First-principles data

According to DFT (r2SCAN), a Zn atom (with a share of the trapped electrons; neighbours O at 1.95, 2.04 and 2.04 Å; nearest metal Ga at 2.55 Å; 1.67 Å from the defect) at an O vacancy (charge 0; the missing O was bonded to 1 Ga and 2 Zn; nearest metals Ga at 1.5 Å, Zn at 1.7 Å, Zn at 2.8 Å, In at 3.1 Å and Ga at 3.6 Å) in low-density a-InGaZnO₄ (ρ = 4.75 g/cm³) (remark: a learned potential made the glass) has a gain of s electrons in the atom's sphere (relative to the same atom without the defect) of 0.05.